First-principles data

Task: estimate the r²SCAN+rVV10 result for the (021) surface of ScTeSe (space group Cmcm) (ending in Se over Te).
Answer: outer atoms move out from slab middle (Se) -0.11 Å

Task: estimate the DFT (r2SCAN) result for the TiNiCuIn(100) surface (space group F-43m) (outermost layer a half layer of NiCu, subsurface TiIn).
Answer: outer atoms move out from slab middle (Ni) -0.30 Å and outer atoms move out from slab middle (Cu) -0.11 Å

Task: estimate the DFT (r2SCAN) result for the Sr₃CaRhO₆(11-20) surface (space group R-3c) (outermost layer 2 Sr, subsurface 2 O).
Answer: outer atoms move out from slab middle (Sr) -0.24 Å

Q: What does DFT (r2SCAN) give for the Nb₂B₃(131) surface (space group Cmcm) (outermost layer B, subsurface B and Nb)?
A: The outer atoms move out from slab middle (B) is -0.09 Å.

Q: What does DFT (r2SCAN) give for the LuCuSi(10-10) surface (space group P6₃/mmc) (outermost layer a half layer of Lu, subsurface CuSi)?
A: The outer atoms move out from slab middle (Lu) is -0.31 Å.

Task: estimate the DFT (r2SCAN) result for the Sr(BF₄)₃(10-10) surface (space group P6₃/m) (outermost layer a half layer of F, subsurface a half layer of F and B) (remark: The work function lies outside the usual range, so it may be wrong).
Answer: outer atoms move out from slab middle (F) 0.25 Å

Task: estimate the DFT (r2SCAN) result for the CaSeO₄(010) surface (space group Cmce) (outermost layer O, subsurface CaSeO₂).
Answer: outer atoms move out from slab middle (O) 0.02 Å

Task: estimate the DFT (r2SCAN) result for the PtCuSn₂(0001) surface (space group P-3m1) (outermost layer a half layer of Cu, subsurface Sn).
Answer: outer atoms move out from slab middle (Cu) -0.20 Å